According to r²SCAN, Hf substituting for Nb in KNbO3 (space group P4mm) (1 in 6) has a net spin magnetic moment per cell of 0.999 Bohr magnetons and a highest spin moment of any atom of 0.077 Bohr magnetons.